orthorhombic Ag2BaSnS4(001)/X1-La2SiO5(100) by r2SCAN+rVV10 -> work of separation 0.66 J/m², shortest distance across 2.53 Å, interface dipole 1.08 eV